First-principles data

GaSb (F-43m) with Si on 6.25% of the Sb sites (1.1×10²¹ cm⁻³), periodic array of neutral dopants, at the undoped r2SCAN+rVV10 lattice, no spin-orbit coupling
functional: TASK on r2SCAN geometries
remark: the same calculation in HSE06 missed its lab check
calculated change in E_g on adding as many holes to the undoped host in jellium: 0.002 eV
upward shift of the absorption onset energy (pristine host, same hole density, uniform neutralising background): 0.732 eV
optical mass of the pristine host at the same hole density with compensating jellium: 0.336 m_e
unscreened plasma frequency ħω_p (undoped host, same hole density, compensating jellium): 2.12 eV

F_ad on ZrSi₂(021) (Si termination), axes c < a < b, the most weakly bound atom of an adsorbed layer of 4.9 F atoms/nm² (3 per cell), with the others left on the surface, most stable site
functional: rev-vdW-DF2
h_F above the clean-surface top atomic plane: 1.70 angstrom
F–Si nearest-neighbour distance: 1.65 angstrom
nearest-neighbor F–F distance between this atom and the rest of the layer: 4.41 angstrom
AIM atomic charge q_F: -0.86 e

normal Ge-Ge bond in the near-interface region of GeO₂ on (001)-oriented Ge (model 2), 0.0 Å into the Ge from interface 1, at a site bonded to 3 Ge + 1 O
functional: HSE
remark: one site in one model
spin-only total magnetic moment of the supercell, charge state 0: 0.00 Bohr magnetons
shortest distance across the site, Ge-Ge (charge state 0): 2.54 Å

gas-phase abstraction reaction of Ti(CH₃)Cl₃ with OH to give Ti(CH₂)Cl₃ and H₂O
functional: ωB97X-D3(BJ)
C–H interatomic distance for the bond that reacts in the first reactant: 1.10 angstrom
Mayer bond order (MBO) of the reactive C–H bond in the first reactant: 0.91
Hirshfeld stockholder charge of the first reactant's titanium atom: 0.45 e
Hirshfeld stockholder charge of the first reactant's carbon atom: -0.24 e

zinc-blende GaAs (F-43m), W on Ga's site, charge 0, spin 1/2, about D2d symmetry, nucleus: Ga with 4 As at 2.45 to 2.47 Å, 4.02 Å from the atom with the most spin, mean of 4 alike
functional: HSE
remark: the ground state is unsure
site spin magnetisation (Voronoi-cell integration): 0.023 electrons
l = 0 projected spin population in the atom's PAW sphere: 0.009 electrons
p-orbital spin population in the atom's PAW sphere: 0.015 electrons

single N atom inserted into amorphous Mo₂C, over-barrier hopping only, averaged over simulation cells
functional: PBEsol + harmonic transition-state theory on rescaled r2SCAN geometries and vibrations
remark: not checked against measurements; a saddle's energy may be too low, if the glass itself settled; a most stable site has a host atom moved to another place, and a lower one may have been missed; a cell of the glass isn't fully settled; the settled glass's own saddles weren't calculated, which makes the barrier unsure; mostly host atoms move at a saddle, so the prefactor is poor; for H in metallic glasses such barriers are mostly above the measured ones; a learned potential made the glass; may be off by several orders of magnitude
base-10 logarithm of the diffusivity in m²/s at 25 °C: -49.8
base-10 logarithm of the diffusivity in m²/s at 100 °C: -41.1
base-10 logarithm of the diffusivity in m²/s at 400 °C: -25.7

interstitial hydrogen near the interface of an Al₂O₃ layer on In-terminated InAs(001), 0.9 Å into the amorphous Al2O3 from interface 2, the lower cation-terminated (001) face of InAs against Al2O3, bonded to 1 O at charge +1, bonded to 1 Al at charge -1, Fermi level at the VBM of InAs, against H2 molecules
functional: HISS
remark: one site in one model; not converged with the cell's size; its depth differs with its charge; not checked against measurements
formation energy of the defect with charge q = -1: 1.91 eV

AlAs (F-43m), recoiling As atom, bonded to 4 Al, 144-atom cell at 0 K, kicked about 3° off [-1-1-1], 3° from pointing at a bonded neighbour, on a line that passes 0.1 Å from the Al atom 2.5 Å ahead, one trajectory after a recoil of 11.9 eV
functional: r2SCAN molecular dynamics
recoil atom displacement after 7.12 fs: 0.39 angstrom
recoil atom displacement after 9.26 fs: 0.50 angstrom
recoil atom displacement after 13.95 fs: 0.71 angstrom
recoil atom displacement after 19.43 fs: 0.91 angstrom
recoil atom displacement after 26.92 fs: 1.07 angstrom
recoil atom displacement after 40.55 fs: 1.23 angstrom